Relaxed structures from a DFT study of these cases:
- Mo(CO)6 adsorbed on a full inhibitor layer of iodoethane (bound by EtI → C2H5* + I*; 2.6 per nm²) on bare Mo(110)
- the reaction Mo(CO)6 → Mo(CO)6* (between the inhibitors) at a full inhibitor layer of iodoethane (bound by EtI → C2H5* + I*; 2.6 per nm²) on bare Mo(110)
- Mo(CO)6 adsorbed on a full inhibitor layer of iodoethane (bound by EtI → C2H5* + I*; 2.6 per nm²), less one molecule per cell, on bare Mo(110)
- the reaction Mo(CO)6 → Mo(CO)5* + CO* at a full inhibitor layer of iodoethane (bound by EtI → C2H5* + I*; 2.6 per nm²), less one molecule per cell, on bare Mo(110)
- the reaction Mo(CO)6 → Mo(CO)6* (between the inhibitors) at a full inhibitor layer of iodoethane (bound by EtI → C2H5* + I*; 2.6 per nm²), less one molecule per cell, on bare Mo(110)

They can include metastable forms and reference structures, such as a clean host or a free molecule. Learned potentials proposed many of the starting structures, and made any amorphous part.

A slab (C14H20I4Mo89O6), relaxed in r2SCAN+rVV10 with the first 44 atoms held:
133
Lattice="12.9631 0 0 -6.1003 11.8623 0 0 0 27.5" pbc="T T F"
Mo 6.482 0 6
Mo 9.15 0.539 6
Mo 11.819 1.078 6
Mo 1.525 1.618 6
Mo 4.194 2.157 6
Mo 6.863 2.696 6
Mo 9.532 3.235 6
Mo -0.762 3.774 6
Mo 1.906 4.314 6
Mo 4.575 4.853 6
Mo 7.244 5.392 6
Mo -3.05 5.931 6
Mo -0.381 6.47 6
Mo 2.288 7.01 6
Mo 4.957 7.549 6
Mo 7.625 8.088 6
Mo -2.669 8.627 6
Mo 0 9.166 6
Mo 2.669 9.706 6
Mo 5.338 10.245 6
Mo -4.957 10.784 6
Mo -2.288 11.323 6
Mo 0 0 8.223
Mo 2.669 0.539 8.223
Mo 5.338 1.078 8.223
Mo 8.007 1.618 8.223
Mo 10.676 2.157 8.223
Mo 0.381 2.696 8.223
Mo 3.05 3.235 8.223
Mo 5.719 3.774 8.223
Mo 8.388 4.314 8.223
Mo -1.906 4.853 8.223
Mo 0.763 5.392 8.223
Mo 3.431 5.931 8.223
Mo 6.1 6.47 8.223
Mo 8.769 7.01 8.223
Mo -1.525 7.549 8.223
Mo 1.144 8.088 8.223
Mo 3.813 8.627 8.223
Mo 6.482 9.166 8.223
Mo -3.813 9.706 8.223
Mo -1.144 10.245 8.223
Mo 1.525 10.784 8.223
Mo 4.194 11.323 8.223
Mo 4.188 2.165 10.439
Mo 9.513 3.237 10.447
Mo 1.906 4.315 10.439
Mo -2.666 8.617 10.437
Mo 2.686 9.708 10.44
Mo 6.484 0.007 10.455
Mo 9.164 0.531 10.453
Mo 11.818 1.081 10.463
Mo 1.521 1.612 10.464
Mo 6.866 2.701 10.463
Mo -0.758 3.782 10.454
Mo 4.583 4.853 10.481
Mo 7.244 5.388 10.49
Mo -3.046 5.925 10.459
Mo -0.383 6.474 10.454
Mo 2.292 7.007 10.459
Mo 4.97 7.55 10.476
Mo 7.627 8.084 10.457
Mo -0.018 9.171 10.451
Mo 5.34 10.265 10.463
Mo -4.953 10.784 10.459
Mo -2.292 11.323 10.455
Mo 2.696 0.582 12.603
Mo 5.32 1.046 12.593
Mo 7.996 1.649 12.591
Mo 10.733 2.149 12.583
Mo 0.411 2.749 12.626
Mo 3.041 3.219 12.605
Mo -1.938 4.821 12.57
Mo 0.727 5.434 12.595
Mo 3.374 5.959 12.602
Mo 8.739 7.045 12.605
Mo 1.179 8.114 12.557
Mo 3.841 8.667 12.604
Mo 6.488 9.123 12.612
Mo -3.781 9.74 12.59
Mo -1.169 10.199 12.589
Mo 1.506 10.852 12.582
Mo 5.704 3.765 12.656
Mo 8.407 4.259 12.711
Mo 6.123 6.491 12.702
Mo -1.54 7.504 12.71
Mo 4.191 11.337 12.695
Mo 6.871 11.806 12.679
C 11.169 0.609 14.442
C -0.921 5.892 14.394
C 7.149 7.578 14.4
C 7.738 3.065 14.527
H 0.134 5.58 14.644
H 5.555 6.003 14.613
H -1.298 8.145 14.618
H 3.567 10.782 14.557
H 10.906 1.678 14.679
H 8.006 1.993 14.72
H 9.047 4.869 14.684
H 8.232 7.442 14.679
H 6.937 8.644 14.678
H 12.209 0.512 14.796
O 0.409 2.824 14.833
H -1.529 5.047 14.789
H 6.722 3.166 14.92
I 2.647 7.638 14.977
I -4.264 11.233 15.004
I -0.09 11.363 14.957
I 3.996 3.621 15.175
C 6.264 6.663 15.219
C -1.243 7.151 15.193
C 4.175 11.513 15.204
C 8.695 3.968 15.284
H 9.613 3.46 15.579
H -2.194 7.069 15.717
H 9.495 0.152 15.778
H 6.826 5.944 15.811
H 4.75 10.845 15.846
H 5.572 7.217 15.856
H -0.448 7.394 15.904
C 0.408 2.909 15.989
H 8.232 4.416 16.166
O -2.22 4.964 17.764
C -1.315 4.27 17.852
Mo 0.329 3.062 18.014
C 1.512 4.751 18.001
O 2.147 5.697 18.038
O 11.448 0.454 18.118
C 12.107 1.386 18.071
C 2.026 1.89 18.182
O 2.961 1.249 18.295
C 0.208 3.186 20.066
O 0.133 3.255 21.204

A slab (C14H20I4Mo89O6), relaxed in r2SCAN+rVV10 with the first 44 atoms held:
133
Lattice="12.9631 0 0 -6.1003 11.8623 0 0 0 27.5" pbc="T T F"
Mo 6.482 0 6
Mo 9.15 0.539 6
Mo 11.819 1.078 6
Mo 1.525 1.618 6
Mo 4.194 2.157 6
Mo 6.863 2.696 6
Mo 9.532 3.235 6
Mo -0.762 3.774 6
Mo 1.906 4.314 6
Mo 4.575 4.853 6
Mo 7.244 5.392 6
Mo -3.05 5.931 6
Mo -0.381 6.47 6
Mo 2.288 7.01 6
Mo 4.957 7.549 6
Mo 7.625 8.088 6
Mo -2.669 8.627 6
Mo 0 9.166 6
Mo 2.669 9.706 6
Mo 5.338 10.245 6
Mo -4.957 10.784 6
Mo -2.288 11.323 6
Mo 0 0 8.223
Mo 2.669 0.539 8.223
Mo 5.338 1.078 8.223
Mo 8.007 1.618 8.223
Mo 10.676 2.157 8.223
Mo 0.381 2.696 8.223
Mo 3.05 3.235 8.223
Mo 5.719 3.774 8.223
Mo 8.388 4.314 8.223
Mo -1.906 4.853 8.223
Mo 0.763 5.392 8.223
Mo 3.431 5.931 8.223
Mo 6.1 6.47 8.223
Mo 8.769 7.01 8.223
Mo -1.525 7.549 8.223
Mo 1.144 8.088 8.223
Mo 3.813 8.627 8.223
Mo 6.482 9.166 8.223
Mo -3.813 9.706 8.223
Mo -1.144 10.245 8.223
Mo 1.525 10.784 8.223
Mo 4.194 11.323 8.223
Mo 4.193 2.169 10.446
Mo 9.514 3.237 10.447
Mo -2.666 8.614 10.44
Mo 2.682 9.708 10.441
Mo 6.484 0.004 10.452
Mo 9.165 0.529 10.451
Mo 11.816 1.08 10.463
Mo 1.519 1.607 10.459
Mo 6.867 2.7 10.454
Mo -0.755 3.782 10.452
Mo 1.917 4.321 10.457
Mo 4.575 4.859 10.482
Mo 7.245 5.386 10.485
Mo -3.042 5.925 10.458
Mo -0.38 6.476 10.455
Mo 2.29 7.018 10.454
Mo 4.961 7.545 10.475
Mo 7.626 8.084 10.454
Mo -0.02 9.169 10.453
Mo 5.338 10.264 10.461
Mo -4.957 10.778 10.463
Mo -2.293 11.323 10.456
Mo 2.696 0.585 12.613
Mo 5.315 1.04 12.588
Mo 7.986 1.651 12.583
Mo 10.726 2.155 12.584
Mo 0.405 2.743 12.624
Mo 3.025 3.196 12.58
Mo -1.936 4.818 12.572
Mo 0.734 5.442 12.589
Mo 8.726 7.045 12.611
Mo 1.18 8.103 12.567
Mo 3.843 8.659 12.598
Mo 6.49 9.111 12.62
Mo -3.778 9.74 12.588
Mo -1.166 10.195 12.594
Mo 1.501 10.854 12.575
Mo 5.74 3.785 12.677
Mo 8.396 4.28 12.702
Mo 3.433 5.949 12.678
Mo 6.129 6.501 12.662
Mo -1.542 7.503 12.708
Mo 4.189 11.344 12.696
Mo 6.869 11.81 12.677
C 11.16 0.625 14.442
C -0.915 5.893 14.387
C 7.122 7.562 14.418
C 7.632 3.102 14.484
H 0.144 5.595 14.638
H 8.251 7.476 14.579
H -1.329 8.139 14.62
H 6.97 8.673 14.6
H 3.553 10.803 14.559
H 10.897 1.695 14.677
H 7.903 2.03 14.685
H 8.987 4.88 14.66
H 12.199 0.527 14.797
O 0.421 2.832 14.824
H -1.52 5.038 14.773
H 6.606 3.188 14.869
I 3.934 4.145 15.011
I 2.604 7.856 15.015
I -4.274 11.235 15.004
I -0.1 11.384 14.958
C -1.256 7.144 15.192
C 4.164 11.531 15.205
C 8.575 4.005 15.264
H 9.46 3.476 15.616
H 6.491 5.814 15.571
C 6.485 6.902 15.651
H -2.208 7.045 15.713
H 9.483 0.173 15.776
H 5.446 7.215 15.754
H 4.736 10.861 15.847
H -0.465 7.397 15.904
C 0.47 2.883 15.981
H 8.082 4.498 16.104
H 7.014 7.175 16.571
O -2.287 4.514 17.932
O 3.362 1.515 18.013
C 2.341 2.022 18.009
Mo 0.498 2.957 18.009
C -1.298 3.94 17.972
C 1.437 4.79 17.994
O 1.944 5.812 18.014
O 11.998 0.115 18.086
C -0.448 1.133 18.058
C 0.5 2.989 20.069
O 0.492 3.006 21.211

A slab (C14H20I4Mo89O6), relaxed in r2SCAN+rVV10 with the first 44 atoms held:
133
Lattice="12.9631 0 0 -6.1003 11.8623 0 0 0 27.5" pbc="T T F"
Mo 6.482 0 6
Mo 9.15 0.539 6
Mo 11.819 1.078 6
Mo 1.525 1.618 6
Mo 4.194 2.157 6
Mo 6.863 2.696 6
Mo 9.532 3.235 6
Mo -0.762 3.774 6
Mo 1.906 4.314 6
Mo 4.575 4.853 6
Mo 7.244 5.392 6
Mo -3.05 5.931 6
Mo -0.381 6.47 6
Mo 2.288 7.01 6
Mo 4.957 7.549 6
Mo 7.625 8.088 6
Mo -2.669 8.627 6
Mo 0 9.166 6
Mo 2.669 9.706 6
Mo 5.338 10.245 6
Mo -4.957 10.784 6
Mo -2.288 11.323 6
Mo 0 0 8.223
Mo 2.669 0.539 8.223
Mo 5.338 1.078 8.223
Mo 8.007 1.618 8.223
Mo 10.676 2.157 8.223
Mo 0.381 2.696 8.223
Mo 3.05 3.235 8.223
Mo 5.719 3.774 8.223
Mo 8.388 4.314 8.223
Mo -1.906 4.853 8.223
Mo 0.763 5.392 8.223
Mo 3.431 5.931 8.223
Mo 6.1 6.47 8.223
Mo 8.769 7.01 8.223
Mo -1.525 7.549 8.223
Mo 1.144 8.088 8.223
Mo 3.813 8.627 8.223
Mo 6.482 9.166 8.223
Mo -3.813 9.706 8.223
Mo -1.144 10.245 8.223
Mo 1.525 10.784 8.223
Mo 4.194 11.323 8.223
Mo 4.186 2.142 10.404
Mo 6.911 2.672 10.434
Mo 9.524 3.213 10.398
Mo 4.598 4.861 10.449
Mo 9.903 5.924 10.442
Mo 2.257 7.026 10.449
Mo -2.656 8.632 10.393
Mo 2.655 9.731 10.429
Mo -2.294 11.325 10.436
Mo 9.154 0.502 10.467
Mo 11.832 1.085 10.473
Mo 1.516 1.627 10.51
Mo -0.762 3.792 10.455
Mo 1.908 4.342 10.487
Mo 7.244 5.379 10.48
Mo -0.382 6.496 10.453
Mo 4.945 7.532 10.483
Mo 7.591 8.072 10.477
Mo -0.006 9.197 10.478
Mo 5.37 10.25 10.46
Mo -4.941 10.778 10.464
Mo 0.372 11.854 10.457
Mo 5.7 3.679 12.549
Mo -1.99 4.823 12.525
Mo 8.813 7.076 12.507
Mo 3.83 8.709 12.485
Mo 5.359 1.09 12.553
Mo 8.017 1.696 12.609
Mo 10.696 2.14 12.558
Mo 3.152 3.283 12.582
Mo -3.776 9.714 12.578
Mo -1.221 10.2 12.57
Mo 2.671 0.6 12.686
Mo 0.661 5.336 12.689
Mo -1.521 7.539 12.673
Mo 1.218 8.139 12.675
Mo 6.465 9.129 12.675
Mo 4.139 11.343 12.651
Mo 6.823 11.75 12.698
Mo 0.457 2.713 12.843
Mo 8.417 4.24 12.782
Mo 3.363 6.06 12.776
Mo 1.589 10.811 12.84
Mo 6.366 6.232 12.959
C 4.306 4.631 13.962
C 2.044 2.211 14.121
C 1.747 6.469 14.093
O 5.574 4.72 14.393
C -1.208 5.994 14.362
H 8.889 6.859 14.445
H 8.78 5.129 14.466
C 8.076 6.047 14.471
H 7.547 1.857 14.647
H -1.477 8.257 14.564
H 4.026 11.076 14.639
O 2.417 1.113 14.708
C 7.99 2.889 14.673
H -1.932 5.198 14.667
H -0.232 5.596 14.693
O 1.363 7.56 14.698
C 2.897 11.136 14.728
I 4.949 7.852 14.836
I 11.983 1.44 14.916
H 7.091 3.453 14.93
I -0.458 11.454 14.917
Mo 2.356 4.389 15.033
I -5.044 10.109 14.973
H 8.841 0.3 15.065
C -1.473 7.269 15.152
H -2.44 7.261 15.653
H 2.423 9.183 15.662
H 9.764 3.646 15.752
C 8.938 2.941 15.878
H -0.671 7.459 15.864
C 2.63 10.215 15.932
C 7.692 6.101 15.96
H 9.393 1.972 16.083
C 3.498 3.198 16.157
C 0.75 4.159 16.208
H 6.863 5.429 16.181
H 7.397 7.114 16.236
C 2.802 5.735 16.431
H 1.767 10.58 16.49
H 8.537 5.82 16.595
H 3.48 10.225 16.624
O 4.229 2.57 16.776
H 8.389 3.232 16.778
O -0.129 4.084 16.953
O 2.985 6.469 17.297

A slab (C12H15I3Mo89O6), relaxed in r2SCAN+rVV10 with the first 44 atoms held:
125
Lattice="12.9631 0 0 -6.1003 11.8623 0 0 0 27.5" pbc="T T F"
Mo 6.482 0 6
Mo 9.15 0.539 6
Mo 11.819 1.078 6
Mo 1.525 1.618 6
Mo 4.194 2.157 6
Mo 6.863 2.696 6
Mo 9.532 3.235 6
Mo -0.762 3.774 6
Mo 1.906 4.314 6
Mo 4.575 4.853 6
Mo 7.244 5.392 6
Mo -3.05 5.931 6
Mo -0.381 6.47 6
Mo 2.288 7.01 6
Mo 4.957 7.549 6
Mo 7.625 8.088 6
Mo -2.669 8.627 6
Mo 0 9.166 6
Mo 2.669 9.706 6
Mo 5.338 10.245 6
Mo -4.957 10.784 6
Mo -2.288 11.323 6
Mo 0 0 8.223
Mo 2.669 0.539 8.223
Mo 5.338 1.078 8.223
Mo 8.007 1.618 8.223
Mo 10.676 2.157 8.223
Mo 0.381 2.696 8.223
Mo 3.05 3.235 8.223
Mo 5.719 3.774 8.223
Mo 8.388 4.314 8.223
Mo -1.906 4.853 8.223
Mo 0.763 5.392 8.223
Mo 3.431 5.931 8.223
Mo 6.1 6.47 8.223
Mo 8.769 7.01 8.223
Mo -1.525 7.549 8.223
Mo 1.144 8.088 8.223
Mo 3.813 8.627 8.223
Mo 6.482 9.166 8.223
Mo -3.813 9.706 8.223
Mo -1.144 10.245 8.223
Mo 1.525 10.784 8.223
Mo 4.194 11.323 8.223
Mo 4.186 2.165 10.449
Mo -0.774 3.791 10.444
Mo 4.589 4.851 10.438
Mo -0.003 9.179 10.448
Mo -4.945 10.781 10.442
Mo -2.29 11.305 10.444
Mo 6.481 -0.001 10.455
Mo 9.158 0.531 10.461
Mo 11.82 1.086 10.465
Mo 1.522 1.616 10.464
Mo 6.866 2.701 10.457
Mo 9.52 3.237 10.458
Mo 1.907 4.318 10.472
Mo 7.246 5.398 10.484
Mo 9.912 5.919 10.452
Mo -0.38 6.477 10.464
Mo 2.282 7.001 10.453
Mo 4.963 7.551 10.471
Mo 7.626 8.091 10.467
Mo -2.664 8.616 10.461
Mo 2.688 9.7 10.45
Mo 5.338 10.268 10.454
Mo 2.604 0.57 12.59
Mo 5.329 1.024 12.579
Mo 7.986 1.643 12.587
Mo 10.751 2.142 12.608
Mo 0.422 2.759 12.619
Mo 3.142 3.285 12.643
Mo 5.747 3.722 12.614
Mo -1.885 4.852 12.572
Mo 0.726 5.372 12.647
Mo 3.429 5.929 12.59
Mo 8.761 7.039 12.608
Mo -1.565 7.536 12.596
Mo 1.157 8.092 12.581
Mo 3.817 8.657 12.562
Mo 6.512 9.159 12.603
Mo -1.17 10.189 12.607
Mo 1.505 10.828 12.604
Mo 6.813 11.827 12.62
Mo 8.412 4.28 12.691
Mo 6.094 6.488 12.69
Mo -3.787 9.786 12.661
Mo 4.181 11.337 12.701
C 11.296 0.53 14.416
C 7.438 3.172 14.403
C 7.074 7.606 14.398
H 8.938 4.842 14.634
H 5.569 5.939 14.629
H 6.896 8.691 14.65
H 3.625 10.779 14.603
H 12.363 0.338 14.703
H 11.132 1.605 14.696
H 7.621 2.098 14.667
H 6.37 3.337 14.708
H 8.136 7.425 14.711
I 1.926 6.644 14.943
O -3.723 9.866 14.877
I 1.993 2.099 14.953
I -0.112 11.328 14.972
C 8.376 4.04 15.226
C 6.117 6.755 15.215
C 4.285 11.486 15.225
H 5.312 7.352 15.644
H 9.172 3.456 15.687
H 9.651 0.18 15.809
H 4.841 10.797 15.861
H 7.859 4.62 15.989
H 6.615 6.19 16.005
C -3.719 9.743 16.027
O 9.449 6.291 17.413
C -3.622 7.405 17.64
O 5.976 9.159 17.705
C 7.109 9.252 17.832
Mo -3.823 9.41 18.026
C -1.771 9.551 18.231
O -0.641 9.611 18.362
C -4.01 11.43 18.394
O 1.978 0.685 18.595
C -3.994 9.007 20.04
O -4.1 8.775 21.153

A slab (C12H15I3Mo89O6), relaxed in r2SCAN+rVV10 with the first 44 atoms held:
125
Lattice="12.9631 0 0 -6.1003 11.8623 0 0 0 27.5" pbc="T T F"
Mo 6.482 0 6
Mo 9.15 0.539 6
Mo 11.819 1.078 6
Mo 1.525 1.618 6
Mo 4.194 2.157 6
Mo 6.863 2.696 6
Mo 9.532 3.235 6
Mo -0.762 3.774 6
Mo 1.906 4.314 6
Mo 4.575 4.853 6
Mo 7.244 5.392 6
Mo -3.05 5.931 6
Mo -0.381 6.47 6
Mo 2.288 7.01 6
Mo 4.957 7.549 6
Mo 7.625 8.088 6
Mo -2.669 8.627 6
Mo 0 9.166 6
Mo 2.669 9.706 6
Mo 5.338 10.245 6
Mo -4.957 10.784 6
Mo -2.288 11.323 6
Mo 0 0 8.223
Mo 2.669 0.539 8.223
Mo 5.338 1.078 8.223
Mo 8.007 1.618 8.223
Mo 10.676 2.157 8.223
Mo 0.381 2.696 8.223
Mo 3.05 3.235 8.223
Mo 5.719 3.774 8.223
Mo 8.388 4.314 8.223
Mo -1.906 4.853 8.223
Mo 0.763 5.392 8.223
Mo 3.431 5.931 8.223
Mo 6.1 6.47 8.223
Mo 8.769 7.01 8.223
Mo -1.525 7.549 8.223
Mo 1.144 8.088 8.223
Mo 3.813 8.627 8.223
Mo 6.482 9.166 8.223
Mo -3.813 9.706 8.223
Mo -1.144 10.245 8.223
Mo 1.525 10.784 8.223
Mo 4.194 11.323 8.223
Mo -0.775 3.788 10.442
Mo 4.585 4.846 10.444
Mo 9.912 5.92 10.449
Mo -0.011 9.173 10.442
Mo -4.946 10.781 10.441
Mo -2.29 11.307 10.442
Mo 6.48 0.001 10.454
Mo 9.16 0.53 10.457
Mo 11.821 1.087 10.465
Mo 1.524 1.614 10.464
Mo 4.185 2.168 10.453
Mo 6.866 2.702 10.46
Mo 9.521 3.238 10.457
Mo 1.907 4.316 10.47
Mo 7.25 5.399 10.485
Mo -0.378 6.473 10.456
Mo 2.286 7.006 10.453
Mo 4.962 7.552 10.48
Mo 7.622 8.091 10.464
Mo -2.664 8.618 10.455
Mo 2.684 9.7 10.458
Mo 5.333 10.262 10.46
Mo 2.606 0.572 12.588
Mo 5.323 1.029 12.58
Mo 7.986 1.648 12.589
Mo 10.746 2.132 12.609
Mo 0.423 2.755 12.615
Mo 5.747 3.729 12.619
Mo -1.882 4.851 12.565
Mo 0.733 5.37 12.617
Mo 3.403 5.91 12.593
Mo 8.775 7.044 12.603
Mo -1.552 7.533 12.6
Mo 1.11 8.064 12.567
Mo 3.825 8.654 12.605
Mo 6.512 9.156 12.607
Mo -1.168 10.193 12.606
Mo 1.5 10.848 12.586
Mo 6.809 11.824 12.619
Mo 3.139 3.298 12.665
Mo 8.42 4.275 12.692
Mo 6.116 6.483 12.687
Mo -3.782 9.785 12.653
Mo 4.178 11.334 12.705
C 11.291 0.528 14.42
C 7.458 3.169 14.415
C 7.13 7.586 14.382
H 5.591 5.947 14.617
H 6.937 8.665 14.649
H 3.615 10.78 14.599
H 12.357 0.329 14.706
H 11.133 1.603 14.701
H 7.618 2.09 14.67
H 6.398 3.356 14.73
H 8.952 4.835 14.66
H 8.203 7.425 14.681
I 2.555 7.404 14.918
O -3.702 9.885 14.863
I 1.985 2.095 14.96
I -0.114 11.332 14.975
C 8.428 4.004 15.24
C 6.213 6.704 15.209
C 4.276 11.485 15.223
H 9.244 3.397 15.631
H 5.457 7.288 15.734
H 9.642 0.18 15.806
H 6.753 6.08 15.917
H 4.829 10.794 15.86
C -3.565 9.884 16.012
H 7.947 4.54 16.059
O -0.493 8.529 17.768
O 8.305 6.886 17.937
C -1.529 8.994 17.864
C 8.744 7.941 17.98
Mo -3.414 9.824 18.028
O 4.008 0.882 18.112
C -5.285 10.661 18.104
O 6.635 11.127 18.101
C -2.565 11.707 18.072
C -3.322 9.733 20.088
O -3.286 9.677 21.228

A slab (C12H15I3Mo89O6), relaxed in r2SCAN+rVV10 with the first 44 atoms held:
125
Lattice="12.9631 0 0 -6.1003 11.8623 0 0 0 27.5" pbc="T T F"
Mo 6.482 0 6
Mo 9.15 0.539 6
Mo 11.819 1.078 6
Mo 1.525 1.618 6
Mo 4.194 2.157 6
Mo 6.863 2.696 6
Mo 9.532 3.235 6
Mo -0.762 3.774 6
Mo 1.906 4.314 6
Mo 4.575 4.853 6
Mo 7.244 5.392 6
Mo -3.05 5.931 6
Mo -0.381 6.47 6
Mo 2.288 7.01 6
Mo 4.957 7.549 6
Mo 7.625 8.088 6
Mo -2.669 8.627 6
Mo 0 9.166 6
Mo 2.669 9.706 6
Mo 5.338 10.245 6
Mo -4.957 10.784 6
Mo -2.288 11.323 6
Mo 0 0 8.223
Mo 2.669 0.539 8.223
Mo 5.338 1.078 8.223
Mo 8.007 1.618 8.223
Mo 10.676 2.157 8.223
Mo 0.381 2.696 8.223
Mo 3.05 3.235 8.223
Mo 5.719 3.774 8.223
Mo 8.388 4.314 8.223
Mo -1.906 4.853 8.223
Mo 0.763 5.392 8.223
Mo 3.431 5.931 8.223
Mo 6.1 6.47 8.223
Mo 8.769 7.01 8.223
Mo -1.525 7.549 8.223
Mo 1.144 8.088 8.223
Mo 3.813 8.627 8.223
Mo 6.482 9.166 8.223
Mo -3.813 9.706 8.223
Mo -1.144 10.245 8.223
Mo 1.525 10.784 8.223
Mo 4.194 11.323 8.223
Mo 9.155 0.521 10.434
Mo 4.209 2.144 10.398
Mo 1.93 4.289 10.43
Mo 9.907 5.936 10.437
Mo -0.413 6.495 10.424
Mo 7.615 8.101 10.448
Mo -2.694 8.641 10.4
Mo 5.339 10.26 10.448
Mo -2.293 11.324 10.445
Mo 0.39 11.858 10.434
Mo 11.834 1.071 10.5
Mo 1.523 1.614 10.456
Mo 6.871 2.698 10.452
Mo 9.534 3.255 10.473
Mo -0.759 3.775 10.51
Mo 4.578 4.854 10.463
Mo 7.252 5.404 10.482
Mo 2.277 7.008 10.486
Mo 4.95 7.521 10.479
Mo -0.016 9.17 10.46
Mo 2.671 9.694 10.455
Mo -4.959 10.801 10.463
Mo 2.674 0.615 12.598
Mo 5.314 1.036 12.574
Mo 7.979 1.632 12.579
Mo 10.591 2.086 12.614
Mo 3.085 3.189 12.566
Mo 5.801 3.719 12.57
Mo 0.79 5.448 12.575
Mo 8.783 7.059 12.584
Mo -1.604 7.56 12.585
Mo 3.819 8.632 12.553
Mo 6.517 9.101 12.574
Mo -3.8 9.763 12.592
Mo -1.197 10.258 12.562
Mo 1.489 10.842 12.555
Mo 12.919 0.001 12.707
Mo 8.4 4.309 12.691
Mo 6.116 6.483 12.688
Mo 1.089 8.101 12.747
Mo 0.393 2.74 12.807
Mo -1.876 4.871 12.757
Mo 3.458 5.888 12.769
Mo 4.228 11.275 12.76
C 1.73 4.146 14.019
C -0.45 6.366 14.023
C -1.452 3.166 14.212
C 7.413 3.182 14.394
O 3.027 4.322 14.352
C 7.18 7.571 14.38
O -0.47 7.654 14.378
H 3.231 10.972 14.436
H 7.022 8.648 14.641
H 7.612 2.111 14.655
O 10.728 2.273 14.71
H 6.344 3.336 14.694
H 8.85 4.894 14.658
H 5.684 5.936 14.729
H 8.263 7.417 14.652
C 5.467 11.366 14.71
I -0.045 11.38 14.933
I 2.857 7.771 14.986
I -4.036 11.196 15.016
H 12.052 0.406 15.088
Mo -0.094 4.515 15.142
H 6.004 10.487 15.06
C 8.346 4.04 15.228
C 4.042 11.32 15.199
C 6.296 6.721 15.276
H 9.781 0.424 15.541
H 9.172 3.454 15.621
H 5.555 7.326 15.793
H 7.838 4.558 16.038
H 6.869 6.151 16.003
H 3.886 10.551 15.958
C -1.595 5.333 16.231
C 0.092 2.892 16.345
C 1.168 5.306 16.542
O -2.429 5.867 16.811
O 0.171 1.969 17.021
O 1.815 5.587 17.446

A slab (C12H15I3Mo89O6), relaxed in r2SCAN+rVV10 with the first 44 atoms held:
125
Lattice="12.9631 0 0 -6.1003 11.8623 0 0 0 27.5" pbc="T T F"
Mo 6.482 0 6
Mo 9.15 0.539 6
Mo 11.819 1.078 6
Mo 1.525 1.618 6
Mo 4.194 2.157 6
Mo 6.863 2.696 6
Mo 9.532 3.235 6
Mo -0.762 3.774 6
Mo 1.906 4.314 6
Mo 4.575 4.853 6
Mo 7.244 5.392 6
Mo -3.05 5.931 6
Mo -0.381 6.47 6
Mo 2.288 7.01 6
Mo 4.957 7.549 6
Mo 7.625 8.088 6
Mo -2.669 8.627 6
Mo 0 9.166 6
Mo 2.669 9.706 6
Mo 5.338 10.245 6
Mo -4.957 10.784 6
Mo -2.288 11.323 6
Mo 0 0 8.223
Mo 2.669 0.539 8.223
Mo 5.338 1.078 8.223
Mo 8.007 1.618 8.223
Mo 10.676 2.157 8.223
Mo 0.381 2.696 8.223
Mo 3.05 3.235 8.223
Mo 5.719 3.774 8.223
Mo 8.388 4.314 8.223
Mo -1.906 4.853 8.223
Mo 0.763 5.392 8.223
Mo 3.431 5.931 8.223
Mo 6.1 6.47 8.223
Mo 8.769 7.01 8.223
Mo -1.525 7.549 8.223
Mo 1.144 8.088 8.223
Mo 3.813 8.627 8.223
Mo 6.482 9.166 8.223
Mo -3.813 9.706 8.223
Mo -1.144 10.245 8.223
Mo 1.525 10.784 8.223
Mo 4.194 11.323 8.223
Mo 9.154 0.522 10.435
Mo 4.196 2.154 10.4
Mo 9.506 3.232 10.448
Mo 1.93 4.304 10.438
Mo 9.909 5.935 10.45
Mo -0.408 6.481 10.386
Mo -2.68 8.629 10.442
Mo 2.684 9.706 10.443
Mo 5.355 10.273 10.446
Mo 0.382 11.85 10.436
Mo 11.833 1.075 10.505
Mo 1.529 1.618 10.464
Mo 6.856 2.693 10.455
Mo -0.767 3.768 10.474
Mo 4.571 4.856 10.472
Mo 7.243 5.403 10.479
Mo 2.287 7.025 10.459
Mo 4.962 7.527 10.479
Mo 7.628 8.096 10.457
Mo -0.021 9.16 10.477
Mo -4.944 10.8 10.473
Mo -2.288 11.321 10.456
Mo 0.771 5.483 12.503
Mo 3.864 8.661 12.55
Mo 1.501 10.848 12.543
Mo 2.692 0.637 12.603
Mo 5.292 1.034 12.568
Mo 7.972 1.632 12.584
Mo 10.588 2.107 12.623
Mo 3.05 3.224 12.613
Mo 5.764 3.722 12.573
Mo -1.937 4.841 12.612
Mo 8.766 7.041 12.612
Mo 1.15 8.038 12.63
Mo 6.515 9.098 12.586
Mo -3.804 9.755 12.603
Mo -1.161 10.218 12.624
Mo 12.93 0.017 12.724
Mo 8.366 4.297 12.684
Mo 6.122 6.482 12.695
Mo -1.557 7.526 12.746
Mo 0.372 2.779 12.787
Mo 3.443 5.914 12.776
Mo 4.246 11.294 12.764
C 1.711 4.378 14.019
C -1.374 3.216 14.184
C 7.382 3.177 14.385
O 2.998 4.417 14.393
C 7.169 7.583 14.401
H 3.24 10.982 14.439
H 8.806 4.908 14.586
C -1.638 8.309 14.596
H 7.005 8.665 14.643
H 7.6 2.116 14.661
O 10.797 2.369 14.73
H 6.312 3.323 14.686
H 8.245 7.436 14.694
C 5.456 11.446 14.732
H 5.691 5.94 14.781
I 2.804 7.832 14.947
I 0.01 11.5 14.925
Mo -0.248 4.866 14.972
I -4.089 11.28 14.997
H 12.021 0.495 15.114
H 5.999 10.574 15.087
C 8.309 4.06 15.181
C 4.026 11.379 15.201
C 6.272 6.754 15.309
H 9.736 0.483 15.508
H 9.146 3.499 15.587
O -1.715 8.656 15.705
H 5.512 7.371 15.783
C -1.921 5.527 15.89
H 7.807 4.612 15.972
H 3.879 10.632 15.984
H 6.838 6.231 16.077
C 0.172 3.413 16.251
C 0.481 6.096 16.422
O -2.807 5.929 16.507
O 0.383 2.527 16.951
O 0.749 6.685 17.372
